Calculated properties

Task: estimate the PBEsol result for GaAl4AsSb4 in Imm2 (at 1 GPa).
Answer: harmonic mean of the directional hole effective masses 0.157 m0

Task: estimate the rVV10 result for C10H7Sb3 in P-1, No. 2 (under an applied pressure of 3 GPa).
Answer: lattice parameter a 7.251 Å, lattice parameter b 7.188 Å, c-axis length 10.47 Å, mass density 3.248 g/cc, mean nearest-neighbour distance 1.355 Å and min. C–1NN distance 1.086 Å

Q: What does PET-OMat-S (machine-learned potential) give for Pb3Si4C3 in R3m, No. 160 (remark: without LO-TO splitting)?
A: The top zone-centre optical mode is 1114 cm-1.

Q: What does PET-OMAD-S (machine-learned potential) give for Zn2CuRu in P4/mmm, No. 123?
A: The lowest zone-centre optic mode frequency (negative when imaginary) is 119.3 cm-1.

Task: estimate the r2SCAN result for Ni5Rh4Ru in P3m1, No. 156 (under biaxial strain of +1.5% in the (0001) plane).
Answer: net magnetization 0.6 μ_B/atom

Task: estimate the LAK result for GaLuO3 in Imma, No. 74.
Answer: theoretical lowest direct bandgap 4.636 eV

Task: estimate the LDA result for InAu2Sc3 in P4/mmm, No. 123.
Answer: electronic density of states near the Fermi level (within about 0.2 eV) 0.772 states/eV per atom

Q: What does PET-OMAD-S (machine-learned potential) give for ZnTi8C4 in I4/m, No. 87?
A: The lowest zone-centre optic mode frequency (negative when imaginary) is 72.95 cm-1.